First-principles data

With harmonic transition-state theory on r2SCAN+rVV10//rev-vdW-DF2, we obtain for the decomposition of surface-bound CH3OH to surface-bound CH3O and H on Ru(0001) with 5.9 coadsorbed Cl atoms per nm² (in-plane cell area 1.02 nm²) (remark: the same calculation in rev-vdW-DF2 missed its lab check on clean surfaces' barriers; any barrier to entering the layer is left out) a log10 of the reactive sticking probability at 300 °C, assuming no blocking by the layer of -2.3.